{"compound": "hexagonal lanthanum sesquioxide", "space_group": "P-3m1", "system": "(Si_La–N_O) defect complex, charge q = -2, host site O (CN 6, d(O–La) = 2.73 Å)", "method": "r2SCAN", "remark": "such values missed their lab check, which had only other elements", "initial-state La 3d binding-energy shift from the perfect crystal (one atom 3.0 Å from the defect's centre) [eV]": -0.20, "initial-state La 3d binding-energy shift from the perfect crystal (mean over 2 atoms 3.1 Å from the defect's centre, the lower in value of 2 sorts there) [eV]": -0.43, "initial-state La 3d binding-energy shift from the perfect crystal (one atom 3.1 Å from the defect's centre, the higher in value of 2 sorts there) [eV]": -0.18, "initial-state La 3d binding-energy shift from the perfect crystal (one atom 4.1 Å from the defect's centre) [eV]": -0.38, "initial-state La 3d binding-energy shift from the perfect crystal (one atom 5.8 Å from the defect's centre) [eV]": -0.55}